Compound	System	Theory	Remark	Result
amorphous Si3N4 with 4.3×10¹⁴ cm⁻² NH2 and 4.3×10¹⁴ cm⁻² NH	reaction N-H* + Hf(NMe2)4 → N-Hf(NMe2)3* + HNMe2 (Hf(NMe2)4 = tetrakis(dimethylamido)hafnium) at a full inhibitor layer of trichloro(propyl)silane (bound by Si(nPr)Cl3 + H* → SiC3H7Cl2* + HCl; 2.6 per nm²), 1.16 nm² cell	rev-vdW-DF2//r2SCAN+rVV10	not checked against measurements; its edge-sharing tetrahedra may be unusually reactive; one patch of a glass that a learned potential made; the slab has a lower form	E(adsorbed products) − E(separated reactants) 1.34 eV
cyclo[C(CH2CH3)(SiI3)CHCHCHCH]* decomposition to (EtCp)* and SiI3* over Ni-terminated δ-Ni2Si(100) (indexed with b < a < c)	-	r2SCAN+rVV10//rev-vdW-DF2	not checked against measurements	energy change of the surface reaction, each species adsorbed on its own -2.55 eV